DFT results

Formula	System	Functional	Remark	¹⁷O Fermi contact term [MHz]	Principal ¹⁷O HFCC (smallest in magnitude) [MHz]	Intermediate-magnitude ¹⁷O A-tensor principal component [MHz]	Largest-magnitude principal value of the ¹⁷O hyperfine tensor [MHz]
low-density non-crystalline InGaZnO₄ (mass density 4.75 g/cm³)	O atom (neighbours Zn at 1.91 Å (which has 4 O), Ga at 1.92 Å (4 O), In at 2.11 Å (3 O); 2.08 Å from the defect) at an O vacancy with one H 4.1 Å away (charge 0; as H on metal; the missing O was bonded to 1 In and 2 Ga; the metals nearest to the vacant site are In at 1.7 Å, Ga at 2.3 Å, Zn at 2.3 Å, Zn at 3.8 Å and Ga at 3.8 Å)	r2SCAN	not checked against measurements; a learned potential made the glass; this form is never the stable one in HSE06	-80.0	-65.0	-66.0	-108